Relaxed structures from a DFT study of these cases:
- tricarbonyl(1,3-cyclohexadiene)ruthenium adsorbed on a full inhibitor layer of butanethiol (bound by BuSH → C4H9S* + ½ H2; 6.1 per nm²) on bare Cu(111)
- the reaction Ru(chd)(CO)3 → Ru(CO)3* + chd* (Ru(chd)(CO)3 = tricarbonyl(1,3-cyclohexadiene)ruthenium) at a full inhibitor layer of butanethiol (bound by BuSH → C4H9S* + ½ H2; 6.1 per nm²) on bare Cu(111)
- the reaction Ru(chd)(CO)3 → Ru(chd)(CO)2* + CO* (Ru(chd)(CO)3 = tricarbonyl(1,3-cyclohexadiene)ruthenium) at a full inhibitor layer of butanethiol (bound by BuSH → C4H9S* + ½ H2; 6.1 per nm²) on bare Cu(111)
- the reaction [C4H9S]* + Ru(chd)(CO)3 → [C4H9S]Ru(chd)(CO)2* + CO (Ru(chd)(CO)3 = tricarbonyl(1,3-cyclohexadiene)ruthenium) at a full inhibitor layer of butanethiol (bound by BuSH → C4H9S* + ½ H2; 6.1 per nm²) on bare Cu(111)
- tricarbonyl(1,3-cyclohexadiene)ruthenium adsorbed on a full inhibitor layer of butanethiol (bound by BuSH → C4H9S* + ½ H2; 6.1 per nm²), less one molecule per cell, on bare Cu(111)
- the reaction Ru(chd)(CO)3 → Ru(chd)(CO)2* + CO* (Ru(chd)(CO)3 = tricarbonyl(1,3-cyclohexadiene)ruthenium) at a full inhibitor layer of butanethiol (bound by BuSH → C4H9S* + ½ H2; 6.1 per nm²), less one molecule per cell, on bare Cu(111)
- the reaction [C4H9S]* + Ru(chd)(CO)3 → [C4H9S]Ru(chd)(CO)2* + CO (Ru(chd)(CO)3 = tricarbonyl(1,3-cyclohexadiene)ruthenium) at a full inhibitor layer of butanethiol (bound by BuSH → C4H9S* + ½ H2; 6.1 per nm²), less one molecule per cell, on bare Cu(111)

They can include metastable forms and reference structures, such as a clean host or a free molecule. Learned potentials proposed many of the starting structures, and made any amorphous part.

A slab (C45Cu108H89O3RuS9), relaxed in r2SCAN+rVV10 with the first 54 atoms held:
255
Lattice="13.0813 0 0 -6.5407 11.3288 0 0 0 32.5" pbc="T T F"
Cu 2.907 0 6
Cu 7.267 0 6
Cu 11.628 0 6
Cu 0.727 1.259 6
Cu 5.087 1.259 6
Cu 9.448 1.259 6
Cu -1.454 2.518 6
Cu 2.907 2.518 6
Cu 7.267 2.518 6
Cu 0.727 3.776 6
Cu 5.087 3.776 6
Cu 9.448 3.776 6
Cu -1.454 5.035 6
Cu 2.907 5.035 6
Cu 7.267 5.035 6
Cu -3.634 6.294 6
Cu 0.727 6.294 6
Cu 5.087 6.294 6
Cu -1.454 7.553 6
Cu 2.907 7.553 6
Cu 7.267 7.553 6
Cu -3.634 8.811 6
Cu 0.727 8.811 6
Cu 5.087 8.811 6
Cu -5.814 10.07 6
Cu -1.453 10.07 6
Cu 2.907 10.07 6
Cu 1.454 0 8.056
Cu 5.814 0 8.056
Cu 10.174 0 8.056
Cu -0.727 1.259 8.056
Cu 3.634 1.259 8.056
Cu 7.994 1.259 8.056
Cu 1.454 2.518 8.056
Cu 5.814 2.518 8.056
Cu 10.174 2.518 8.056
Cu -0.727 3.776 8.056
Cu 3.634 3.776 8.056
Cu 7.994 3.776 8.056
Cu -2.907 5.035 8.056
Cu 1.454 5.035 8.056
Cu 5.814 5.035 8.056
Cu -0.727 6.294 8.056
Cu 3.634 6.294 8.056
Cu 7.994 6.294 8.056
Cu -2.907 7.553 8.056
Cu 1.454 7.553 8.056
Cu 5.814 7.553 8.056
Cu -5.087 8.811 8.056
Cu -0.727 8.811 8.056
Cu 3.634 8.811 8.056
Cu -2.907 10.07 8.056
Cu 1.454 10.07 8.056
Cu 5.814 10.07 8.056
Cu 2.165 1.249 10.134
Cu 6.526 1.248 10.133
Cu 10.886 1.248 10.133
Cu -0.005 2.515 10.094
Cu 4.355 2.515 10.093
Cu 8.716 2.515 10.093
Cu 2.177 3.756 10.096
Cu 6.538 3.756 10.095
Cu 10.898 3.756 10.095
Cu -0.015 5.024 10.134
Cu 4.345 5.024 10.134
Cu 8.705 5.024 10.134
Cu -2.185 6.29 10.093
Cu 2.176 6.291 10.094
Cu 6.536 6.291 10.093
Cu -0.002 7.532 10.093
Cu 4.358 7.532 10.095
Cu 8.718 7.532 10.094
Cu -2.195 8.801 10.132
Cu 2.166 8.801 10.133
Cu 6.526 8.801 10.132
Cu -4.365 10.068 10.093
Cu -0.004 10.068 10.092
Cu 4.356 10.068 10.094
Cu -2.183 11.309 10.094
Cu 2.178 11.309 10.095
Cu 6.538 11.309 10.094
Cu 0.732 1.252 12.148
Cu 5.093 1.252 12.146
Cu 9.454 1.251 12.146
Cu -1.446 2.556 12.147
Cu 2.914 2.556 12.148
Cu 7.275 2.555 12.147
Cu 0.733 3.72 12.147
Cu 5.094 3.72 12.146
Cu 9.454 3.719 12.145
Cu -1.45 5.027 12.148
Cu 2.912 5.028 12.149
Cu 7.27 5.026 12.149
Cu -3.627 6.332 12.146
Cu 0.733 6.333 12.146
Cu 5.094 6.333 12.146
Cu -1.447 7.495 12.142
Cu 2.913 7.497 12.145
Cu 7.274 7.495 12.142
Cu -3.629 8.804 12.144
Cu 0.731 8.804 12.144
Cu 5.092 8.804 12.147
Cu -5.806 10.111 12.144
Cu -1.446 10.111 12.143
Cu 2.914 10.109 12.147
Cu -3.627 11.274 12.146
Cu 0.734 11.273 12.145
Cu 5.095 11.274 12.147
S 3.576 1.248 13.919
S 7.939 1.247 13.916
S 12.296 1.247 13.92
S 1.39 5.023 13.918
S 5.744 5.022 13.918
S 10.108 5.022 13.917
S -0.799 8.8 13.909
S 3.573 8.799 13.916
S 7.924 8.798 13.909
H 5.38 0.356 15.239
H 9.735 0.355 15.249
H -3.364 7.896 15.239
H 0.998 7.912 15.241
H 0.996 9.682 15.245
H 1.01 0.349 15.251
H 1.015 2.119 15.258
H 5.373 2.126 15.257
H 9.734 2.125 15.257
H -1.187 4.121 15.257
H 3.165 4.11 15.266
H 7.528 4.114 15.257
H -1.178 5.892 15.262
H 3.186 5.881 15.271
H 7.542 5.884 15.265
H 5.364 7.906 15.255
C -3.998 8.78 15.349
C 0.364 8.796 15.346
H -3.364 9.667 15.256
H 5.361 9.677 15.265
C 0.379 1.236 15.36
C 4.744 1.237 15.355
C 9.101 1.239 15.358
C -1.816 5.009 15.361
C 2.542 5.003 15.368
C 6.901 5.004 15.363
C 4.729 8.79 15.361
C -4.787 8.769 16.644
C -0.422 8.793 16.643
H 3.31 0.342 16.678
H 7.656 0.357 16.674
H 12.015 0.36 16.683
C -0.402 1.232 16.66
C 3.967 1.22 16.658
C 8.316 1.232 16.655
H -1.059 2.11 16.692
H 3.303 2.091 16.699
H 7.654 2.106 16.684
H 1.078 4.14 16.68
H 5.447 4.134 16.682
H 9.816 4.134 16.681
C -2.607 5.01 16.655
C 1.746 5.009 16.659
C 6.113 5.005 16.659
H -3.27 5.884 16.674
H 1.093 5.89 16.678
H 5.458 5.885 16.685
H -1.078 7.914 16.67
H 3.282 7.902 16.674
H 7.64 7.889 16.664
C 3.937 8.781 16.655
H -5.454 9.639 16.671
H -1.088 9.664 16.668
H 3.27 9.652 16.678
H 5.551 0.346 17.825
H -3.224 7.906 17.847
H 1.144 7.929 17.839
H -3.239 9.652 17.849
H 1.138 9.676 17.833
H 1.158 0.346 17.851
H 9.876 0.355 17.851
C 0.5 1.222 17.891
C 4.876 1.207 17.884
C 9.212 1.226 17.89
H 1.165 2.092 17.861
H 5.524 2.091 17.864
H 9.872 2.101 17.865
H -1.054 4.144 17.871
H 3.282 4.121 17.881
H 7.665 4.119 17.86
C -1.714 5.018 17.892
C 2.634 5.004 17.901
C 7.01 4.997 17.893
H -1.052 5.891 17.856
H 3.308 5.868 17.868
H 7.676 5.866 17.862
H 5.495 7.917 17.863
C -3.893 8.774 17.879
C 0.48 8.8 17.872
C 4.827 8.786 17.893
H 5.482 9.664 17.866
H 3.466 0.273 19.247
C -0.284 1.217 19.197
C 4.101 1.162 19.194
C 8.42 1.211 19.191
C -2.51 5.029 19.191
C 1.833 5.024 19.197
C 6.22 4.999 19.196
H -3.166 5.904 19.239
C -4.687 8.769 19.177
C -0.299 8.805 19.179
C 4.03 8.779 19.191
H -5.348 9.638 19.242
H 7.776 0.33 19.254
H 12.144 0.342 19.261
H 3.446 2.032 19.299
H -0.921 2.103 19.278
H 7.774 2.091 19.27
H 5.57 4.122 19.264
H 9.935 4.142 19.273
H 1.178 4.151 19.27
H 1.197 5.914 19.252
H 5.582 5.885 19.268
H -0.944 7.923 19.257
H 3.393 7.892 19.257
H 7.77 7.874 19.258
H -0.942 9.686 19.259
H 3.378 9.655 19.258
H -4.024 8.801 20.044
H 0.375 8.812 20.038
H 4.773 1.143 20.055
H 0.382 1.2 20.062
H 9.078 1.201 20.063
H -1.854 5.05 20.064
H 2.488 5.025 20.071
H 6.882 4.991 20.065
H 4.687 8.785 20.064
H -3.071 7.266 21.362
H -0.545 7.274 21.612
O -4.139 11.025 21.794
O 0.329 10.997 21.977
C -2.602 7.352 22.335
C -3.305 10.386 22.252
C -0.538 10.368 22.389
C -1.195 7.351 22.475
Ru -1.968 9.314 23.102
H -4.397 7.776 23.433
C -3.329 7.611 23.543
C -0.716 7.606 23.799
H 0.353 7.772 23.899
H -3.291 5.892 24.814
C -2.909 6.919 24.823
C -2.081 10.088 24.839
C -1.38 6.924 24.976
H -0.998 5.899 25.053
H -3.383 7.414 25.672
H -1.086 7.429 25.898
O -2.149 10.467 25.918

A slab (C45Cu108H89O3RuS9), relaxed in r2SCAN+rVV10 with the first 54 atoms held:
255
Lattice="13.0813 0 0 -6.5407 11.3288 0 0 0 32.5" pbc="T T F"
Cu 2.907 0 6
Cu 7.267 0 6
Cu 11.628 0 6
Cu 0.727 1.259 6
Cu 5.087 1.259 6
Cu 9.448 1.259 6
Cu -1.454 2.518 6
Cu 2.907 2.518 6
Cu 7.267 2.518 6
Cu 0.727 3.776 6
Cu 5.087 3.776 6
Cu 9.448 3.776 6
Cu -1.454 5.035 6
Cu 2.907 5.035 6
Cu 7.267 5.035 6
Cu -3.634 6.294 6
Cu 0.727 6.294 6
Cu 5.087 6.294 6
Cu -1.454 7.553 6
Cu 2.907 7.553 6
Cu 7.267 7.553 6
Cu -3.634 8.811 6
Cu 0.727 8.811 6
Cu 5.087 8.811 6
Cu -5.814 10.07 6
Cu -1.453 10.07 6
Cu 2.907 10.07 6
Cu 1.454 0 8.056
Cu 5.814 0 8.056
Cu 10.174 0 8.056
Cu -0.727 1.259 8.056
Cu 3.634 1.259 8.056
Cu 7.994 1.259 8.056
Cu 1.454 2.518 8.056
Cu 5.814 2.518 8.056
Cu 10.174 2.518 8.056
Cu -0.727 3.776 8.056
Cu 3.634 3.776 8.056
Cu 7.994 3.776 8.056
Cu -2.907 5.035 8.056
Cu 1.454 5.035 8.056
Cu 5.814 5.035 8.056
Cu -0.727 6.294 8.056
Cu 3.634 6.294 8.056
Cu 7.994 6.294 8.056
Cu -2.907 7.553 8.056
Cu 1.454 7.553 8.056
Cu 5.814 7.553 8.056
Cu -5.087 8.811 8.056
Cu -0.727 8.811 8.056
Cu 3.634 8.811 8.056
Cu -2.907 10.07 8.056
Cu 1.454 10.07 8.056
Cu 5.814 10.07 8.056
Cu 2.165 1.25 10.134
Cu 6.526 1.249 10.134
Cu 10.885 1.249 10.134
Cu -0.005 2.516 10.093
Cu 4.356 2.516 10.094
Cu 8.716 2.516 10.094
Cu 2.178 3.758 10.095
Cu 6.538 3.757 10.095
Cu 10.898 3.757 10.095
Cu -0.015 5.026 10.134
Cu 4.346 5.025 10.134
Cu 8.706 5.025 10.133
Cu -2.184 6.292 10.092
Cu 2.176 6.292 10.094
Cu 6.536 6.292 10.093
Cu -0.002 7.533 10.093
Cu 4.359 7.533 10.095
Cu 8.719 7.533 10.092
Cu -2.194 8.802 10.132
Cu 2.167 8.802 10.132
Cu 6.527 8.802 10.132
Cu -4.365 10.07 10.092
Cu -0.004 10.069 10.092
Cu 4.356 10.069 10.093
Cu -2.183 11.311 10.095
Cu 2.178 11.31 10.096
Cu 6.538 11.31 10.095
Cu 0.73 1.253 12.149
Cu 5.093 1.253 12.15
Cu -1.447 2.559 12.146
Cu 2.913 2.559 12.147
Cu 7.274 2.559 12.147
Cu 0.733 3.722 12.145
Cu 5.093 3.722 12.146
Cu 9.454 3.722 12.146
Cu -1.449 5.03 12.147
Cu 2.912 5.03 12.148
Cu 7.272 5.029 12.148
Cu -3.625 6.335 12.144
Cu 0.735 6.335 12.147
Cu 5.095 6.334 12.148
Cu -1.446 7.499 12.143
Cu 2.915 7.5 12.146
Cu 7.276 7.497 12.141
Cu -3.628 8.805 12.142
Cu 0.735 8.806 12.141
Cu 5.095 8.805 12.144
Cu -5.805 10.111 12.146
Cu -1.446 10.11 12.145
Cu 2.915 10.109 12.148
Cu -3.627 11.275 12.146
Cu 0.734 11.273 12.145
Cu 5.094 11.273 12.144
Cu 9.451 1.252 12.15
S 3.574 1.247 13.917
S 12.281 1.25 13.915
S 7.922 1.25 13.918
S 1.39 5.027 13.917
S 5.751 5.026 13.919
S 10.107 5.025 13.915
S -0.777 8.803 13.911
S 3.587 8.802 13.918
S 7.929 8.803 13.912
H -3.332 7.945 15.236
H 1.055 7.937 15.214
H 5.385 7.912 15.249
H -3.348 9.715 15.216
H 5.323 0.317 15.284
H 0.995 0.367 15.254
H 9.702 0.36 15.273
H 0.983 2.137 15.266
H 5.376 2.087 15.275
H 9.713 2.131 15.263
H -1.203 4.096 15.255
H 3.183 4.149 15.262
H 7.554 4.155 15.256
H -1.16 5.865 15.255
H 3.179 5.919 15.256
H 7.53 5.925 15.266
C -3.972 8.826 15.337
C 0.398 8.801 15.341
H 1.004 9.707 15.253
H 5.385 9.682 15.253
C 0.355 1.247 15.36
C 4.715 1.221 15.375
C 9.073 1.25 15.367
C -1.815 4.996 15.357
C 2.548 5.033 15.361
C 6.908 5.031 15.363
C 4.752 8.797 15.357
H -1.007 7.847 16.648
C -0.381 8.748 16.64
C -4.74 8.835 16.644
H 11.996 0.348 16.675
H 3.215 0.405 16.674
H 7.609 0.396 16.686
C -0.437 1.233 16.654
C 3.911 1.253 16.66
C 8.28 1.263 16.66
H -1.111 2.097 16.676
H 7.629 2.146 16.679
H 3.284 2.153 16.674
H 5.481 4.123 16.685
H 1.099 4.16 16.682
H 9.789 4.164 16.674
C -2.603 5.016 16.654
C 1.757 5.036 16.655
C 6.12 5.014 16.659
H -3.234 5.914 16.682
H 1.095 5.91 16.674
H 5.439 5.873 16.682
H 3.313 7.917 16.682
H 7.699 7.948 16.697
C 3.972 8.793 16.657
H -1.075 9.595 16.684
H -5.417 9.698 16.663
H 3.31 9.667 16.688
H -1.005 5.82 17.849
H 1.235 7.933 17.808
H -3.142 8.019 17.835
H -3.177 9.765 17.792
H 5.408 0.319 17.899
H 1.131 0.383 17.859
H 9.828 0.381 17.868
C 0.455 1.245 17.891
C 4.785 1.222 17.91
C 9.171 1.258 17.899
H 1.103 2.129 17.861
H 5.487 2.064 17.881
H 9.839 2.127 17.868
H -1.087 4.076 17.86
H 3.317 4.174 17.864
H 7.696 4.177 17.864
C -1.707 4.98 17.887
C 2.651 5.043 17.892
C 7.016 5.036 17.894
H 3.307 5.92 17.86
H 7.658 5.924 17.86
H 5.533 7.915 17.853
C 0.515 8.757 17.874
C 4.874 8.791 17.888
C -3.82 8.88 17.859
H 1.113 9.675 17.886
H 5.537 9.662 17.853
C -0.336 1.229 19.193
C 3.975 1.273 19.2
C 8.375 1.261 19.197
H 3.342 2.165 19.232
C -2.494 5.023 19.19
C 1.857 5.041 19.193
C 6.226 5.021 19.197
H -0.858 7.709 19.173
C -0.282 8.639 19.165
C 4.089 8.794 19.193
C -4.578 8.902 19.178
H -5.26 9.756 19.233
H 12.113 0.339 19.259
H 3.315 0.404 19.289
H 7.721 0.388 19.265
H -0.994 2.1 19.265
H 7.738 2.148 19.268
H 5.601 4.126 19.267
H 1.215 4.158 19.261
H 9.899 4.176 19.265
H -3.095 5.936 19.257
H 1.21 5.921 19.26
H 5.564 5.888 19.266
H 3.446 7.912 19.269
H 7.901 7.996 19.303
H -0.992 9.465 19.269
H 3.443 9.675 19.262
H 0.367 8.646 20.043
H -3.89 8.977 20.024
H 0.324 1.233 20.062
H 4.625 1.291 20.076
H 9.032 1.252 20.07
H -1.833 4.991 20.059
H 2.516 5.043 20.063
H 6.888 5.033 20.066
H 4.754 8.8 20.06
H -1.856 7.38 21.169
H -4.326 7.531 21.746
O -0.421 11.009 21.654
C -2.192 7.446 22.196
C -1.262 10.416 22.161
O -4.861 11.244 22.189
C -3.567 7.525 22.519
C -4.001 10.564 22.528
H -0.249 7.704 23.073
Ru -2.584 9.407 23.099
C -1.304 7.605 23.312
C -3.859 7.755 23.899
H 8.189 7.987 24.14
H -1.312 5.832 24.51
C -1.608 6.883 24.608
C -2.254 10.124 24.834
C -3.099 6.99 24.962
H 9.539 5.993 25.066
H -0.992 7.301 25.406
H -3.233 7.485 25.926
O -2.064 10.481 25.905

A slab (C41Cu108H80O3RuS8), relaxed in r2SCAN+rVV10 with the first 54 atoms held:
241
Lattice="13.0813 0 0 -6.5407 11.3288 0 0 0 32.5" pbc="T T F"
Cu 2.907 0 6
Cu 7.267 0 6
Cu 11.628 0 6
Cu 0.727 1.259 6
Cu 5.087 1.259 6
Cu 9.448 1.259 6
Cu -1.454 2.518 6
Cu 2.907 2.518 6
Cu 7.267 2.518 6
Cu 0.727 3.776 6
Cu 5.087 3.776 6
Cu 9.448 3.776 6
Cu -1.454 5.035 6
Cu 2.907 5.035 6
Cu 7.267 5.035 6
Cu -3.634 6.294 6
Cu 0.727 6.294 6
Cu 5.087 6.294 6
Cu -1.454 7.553 6
Cu 2.907 7.553 6
Cu 7.267 7.553 6
Cu -3.634 8.811 6
Cu 0.727 8.811 6
Cu 5.087 8.811 6
Cu -5.814 10.07 6
Cu -1.453 10.07 6
Cu 2.907 10.07 6
Cu 1.454 0 8.056
Cu 5.814 0 8.056
Cu 10.174 0 8.056
Cu -0.727 1.259 8.056
Cu 3.634 1.259 8.056
Cu 7.994 1.259 8.056
Cu 1.454 2.518 8.056
Cu 5.814 2.518 8.056
Cu 10.174 2.518 8.056
Cu -0.727 3.776 8.056
Cu 3.634 3.776 8.056
Cu 7.994 3.776 8.056
Cu -2.907 5.035 8.056
Cu 1.454 5.035 8.056
Cu 5.814 5.035 8.056
Cu -0.727 6.294 8.056
Cu 3.634 6.294 8.056
Cu 7.994 6.294 8.056
Cu -2.907 7.553 8.056
Cu 1.454 7.553 8.056
Cu 5.814 7.553 8.056
Cu -5.087 8.811 8.056
Cu -0.727 8.811 8.056
Cu 3.634 8.811 8.056
Cu -2.907 10.07 8.056
Cu 1.454 10.07 8.056
Cu 5.814 10.07 8.056
Cu 2.17 1.247 10.14
Cu 6.529 1.244 10.134
Cu 10.887 1.244 10.137
Cu -0.008 2.502 10.074
Cu 4.357 2.525 10.118
Cu 8.717 2.521 10.102
Cu 2.185 3.748 10.092
Cu 6.52 3.745 10.108
Cu 10.893 3.746 10.094
Cu -0.034 5.024 10.08
Cu 4.356 5.024 10.104
Cu 8.721 5.025 10.102
Cu -2.19 6.303 10.093
Cu 2.184 6.299 10.09
Cu 6.518 6.302 10.106
Cu -0.007 7.545 10.076
Cu 4.357 7.522 10.117
Cu 8.719 7.528 10.104
Cu -2.192 8.806 10.138
Cu 2.17 8.802 10.139
Cu 6.53 8.805 10.135
Cu -4.36 10.063 10.094
Cu 0.003 10.064 10.104
Cu 4.363 10.065 10.094
Cu -2.176 11.314 10.096
Cu 2.181 11.314 10.095
Cu 6.545 11.311 10.104
Cu 5.09 1.281 12.147
Cu 9.454 1.268 12.15
Cu -1.433 2.567 12.145
Cu 0.723 3.8 12.083
Cu -1.446 5.027 12.105
Cu 2.859 5.025 12.099
Cu 7.283 5.026 12.059
Cu 0.725 6.25 12.083
Cu -1.432 7.486 12.146
Cu -3.624 8.787 12.149
Cu 5.088 8.772 12.143
Cu -5.807 10.113 12.147
Cu 2.911 10.119 12.132
Cu -3.63 11.265 12.132
Cu 0.734 11.265 12.142
Cu 5.097 11.261 12.149
Cu 0.724 1.284 12.157
Cu 2.871 2.599 12.188
Cu 7.265 2.583 12.159
Cu 5.083 3.786 12.219
Cu 9.469 3.753 12.173
Cu -3.611 6.3 12.18
Cu 5.085 6.267 12.218
Cu 2.873 7.45 12.182
Cu 7.265 7.468 12.154
Cu 0.725 8.767 12.161
Cu -1.443 10.117 12.153
S 3.557 1.244 13.884
S 7.923 1.263 13.9
S 12.26 1.254 13.918
S -0.816 8.8 13.926
S 3.545 8.811 13.876
S 7.936 8.782 13.898
S 10.068 5.017 14.015
S 4.973 5.03 14.143
H 7.16 4.129 14.642
H 7.178 5.897 14.619
H -0.879 4.109 14.727
H -0.848 5.884 14.683
C -1.433 5.014 14.994
C 6.621 5.023 14.971
H 5.398 9.538 15.223
H 1.026 9.615 15.248
H 1.022 0.46 15.254
H 5.403 0.565 15.262
H 9.766 0.561 15.279
H 0.909 2.224 15.292
H 5.183 2.328 15.261
H 9.564 2.322 15.294
H -3.499 7.764 15.316
H 5.196 7.772 15.26
H 0.904 7.852 15.325
C 4.672 8.729 15.336
H -3.322 9.527 15.279
C 0.331 1.299 15.369
C 4.668 1.368 15.354
C 9.035 1.368 15.376
C -4.042 8.712 15.383
C 0.331 8.782 15.381
C 6.542 5.046 16.488
C -1.729 5.064 16.479
H 3.301 0.329 16.642
H 12.022 0.293 16.649
C 3.866 1.27 16.637
H 8.486 4.171 16.64
H 8.492 5.907 16.629
C 3.872 8.845 16.618
H 3.313 9.79 16.613
H 7.69 0.302 16.661
C -0.467 1.216 16.656
C 8.226 1.259 16.654
H 7.455 2.039 16.669
H 11.892 2.039 16.695
H 3.126 2.077 16.67
H -2.351 5.94 16.698
H 3.127 8.043 16.657
H 7.454 8.042 16.67
H -1.203 8.089 16.72
C -4.86 8.825 16.654
C -0.463 8.897 16.669
H -5.401 9.78 16.652
H -1.036 9.832 16.654
H -2.32 4.189 16.772
H 5.992 5.933 16.827
H 5.98 4.175 16.851
C 7.963 5.043 17.044
H 0.135 5.997 16.991
H 0.166 4.255 17.109
C -0.457 5.133 17.312
H 1.177 0.464 17.823
H 5.533 0.563 17.798
H 9.903 0.631 17.849
O 2.737 5.245 17.84
H 5.538 9.547 17.791
H 1.206 9.621 17.822
C 0.411 1.243 17.904
C 4.756 1.331 17.874
C 9.095 1.369 17.903
H 0.956 2.193 17.949
H 5.287 2.29 17.886
H 9.585 2.35 17.918
H -3.507 7.747 17.936
H 5.276 7.821 17.883
C -4 8.726 17.912
C 4.754 8.785 17.861
C 0.422 8.861 17.913
H -3.194 9.467 17.859
H 0.946 7.899 17.959
C 8.072 5.052 18.558
C -0.767 5.231 18.799
H 9.118 5.04 18.876
H 7.586 4.178 18.999
C 2.816 5.147 18.979
H 7.608 5.942 18.989
H -1.45 6.063 18.995
C 3.959 8.972 19.145
H 12.146 0.095 19.159
H 3.436 0.203 19.176
H 7.852 0.173 19.223
C -0.393 1.044 19.182
C 3.982 1.151 19.173
C 8.305 1.168 19.19
H -1.248 4.319 19.163
H 3.19 8.203 19.24
C -4.8 8.931 19.192
C -0.363 9.084 19.198
H -5.255 9.925 19.218
H 3.457 9.943 19.161
H -0.86 10.058 19.191
H 11.95 1.841 19.31
H 7.494 1.897 19.272
H 3.253 1.953 19.316
H 7.469 8.203 19.271
H -1.139 8.324 19.322
H 0.131 5.396 19.397
H 5.458 6.249 19.724
H 5.444 3.734 19.801
H 4.654 1.145 20.035
H 4.6 8.915 20.028
H 0.247 1.044 20.065
H 8.941 1.274 20.071
H -4.17 8.828 20.078
H 0.286 9.045 20.075
C 5.17 4.336 20.659
C 5.194 5.772 20.663
Ru 3.113 5.049 20.873
C 1.606 3.925 21.245
C 2.35 6.705 21.427
O 0.712 3.265 21.53
C 4.607 3.752 21.818
H 5.386 7.551 21.834
O 1.953 7.707 21.819
H 4.432 2.685 21.883
C 5.651 6.495 21.911
H 6.747 6.456 21.964
C 4.152 4.686 22.806
C 5.024 5.87 23.166
H 3.569 4.272 23.623
H 4.425 6.606 23.706
H 5.804 5.539 23.863
